DFT results

[DFT-PBEsol] AgF₄La [R3̄m, No. 166] (remark: without LO-TO splitting): top zone-centre optical mode = 399 cm⁻¹
[Stillinger-Weber (force field)] HgZnSeTe [R3m] (remark: without LO-TO splitting): top zone-centre optical mode = 291 cm⁻¹
[DFT (LDA)] Sb₄SeTe₅ [C2/m, No. 12] (remark: without LO-TO splitting): top zone-centre optical mode = 173 cm⁻¹
[SevenNet-0+D3(BJ) (machine-learned potential)] Ca₂O₅Sr₃ [C2/m, No. 12] (remark: without LO-TO splitting): top zone-centre optical mode = 422 cm⁻¹
[PET-OMAD-S (machine-learned potential)] AlAs₂B₃P₂ [R3m, No. 160] (remark: without LO-TO splitting): top zone-centre optical mode = 744 cm⁻¹
[PET-MAD-S 1.6 (machine-learned potential)] As₄HfMo [Cm, No. 8] (remark: without LO-TO splitting): top zone-centre optical mode = 258 cm⁻¹
[SevenNet-l3i5 (machine-learned potential)] LiNbS₃ [R3̄, No. 148] (remark: without LO-TO splitting): top zone-centre optical mode = 372 cm⁻¹
[PET-MAD-S 1.6 (machine-learned potential)] Hg₂SeTe₂Zn [Imm2, No. 44] (remark: without LO-TO splitting): top zone-centre optical mode = 183 cm⁻¹